First-principles data

r²SCAN predicts that the Nb₅Sn (011̄1) surface in P3̄m1 has an E_surf of 2.15 J/m².
r2SCAN+U predicts that the Y₇GaCr₈Te₈O₄₈ (011̄) surface in P1̄ (remark: may be polar) has an E_surf of 1.28 J/m².
r2SCAN+rVV10 predicts that the Hf₆CO (21̄1̄2) surface in P3̄1c has an E_surf of 2.31 J/m².
r²SCAN gives the Nb₂Sn (310) surface in P4₂/mnm an E_surf of 1.51 J/m².
r²SCAN gives the RbKCO₃ (101) surface in P2₁/c an E_surf of 0.36 J/m².
r2SCAN+rVV10 predicts that the Ag₂HgSnTe₄ (001) surface in I4̄2m (differently terminated) has an E_surf of 0.69 J/m².
r²SCAN gives the CuGaTeS (012) surface in I2₁2₁2₁ an E_surf of 0.37 J/m².
r2SCAN+rVV10 predicts that the GeSb₄Se₇ (101̄1) surface in P3̄m1 (remark: perhaps lowered by a distortion) has an E_surf of 0.33 J/m².
r2SCAN+rVV10 predicts that the Ca₃Ag₃Zn₈ (031) surface in Immm has an E_surf of 1.11 J/m².
r²SCAN gives the BaMg₆O(AsO₄)₄ (112̄6) surface in R3̄m (remark: perhaps lowered by a distortion) an E_surf of 0.58 J/m².
r²SCAN gives the (120) surface of Mn3CoRu2As3 in Amm2 an E_surf of 1.24 J/m².
r²SCAN gives the BaAg₂GeTe₄ (301) surface in I4̄2m (remark: perhaps lowered by a distortion) an E_surf of 0.32 J/m².